{"formula": "SrPtGe3", "sg": "I4mm", "case": "on the lattice of SrNiGe3", "xc": "DFT-HSE06", "lowest optical phonon frequency at Γ (imaginary shown as negative) [cm^-1]": 101.3}
{"formula": "In4Sb3Bi", "sg": "P-43m, No. 215", "case": "+3% equibiaxial strain in (001)", "xc": "BEEF-vdW", "lowest optical phonon frequency at Γ (imaginary shown as negative) [cm^-1]": 29.76}
{"formula": "AuAgPt2", "sg": "P2/m, No. 10", "case": "-1% equibiaxial strain in (001)", "xc": "SOGGA", "lowest optical phonon frequency at Γ (imaginary shown as negative) [cm^-1]": 72.05}
{"formula": "copper indium oxide", "sg": "Pna2_1, No. 33", "xc": "DFT-PBEsol", "lowest optical phonon frequency at Γ (imaginary shown as negative) [cm^-1]": -25.06}